Simulation summary

With vdW-DF2, we obtain for AgAlCuIn3 (I212121, orthorhombic) an E_f of 0.0 eV/atom.